{"compound": "hydroxylated monoclinic HfO2(-111), with 2.3 terminal OH, 2.3 bridging OH and 2.3 H2O per nm²", "system": "surface O atom (bonded to H and Hf, and to Hf of the adsorbate; accepting an H bond from O; 0.3 Å below the adsorbate-free surface's top heavy atom) beside intact adsorbed Hf(NEtMe)4, coverage 0.76 per nm²", "method": "PBEsol ΔSCF on r2SCAN+rVV10 geometries", "remark": "its lab check passed, but had no case like this; at best metastable, as a reacted form is lower; a bond of the surface opens", "core-level O 1s binding energy (from the vacuum level of the adsorbate-free surface, calibrated to one measured line) [eV]": 536.00, "core-level O 1s binding-energy shift (relative to the substrate's own line) [eV]": 1.12}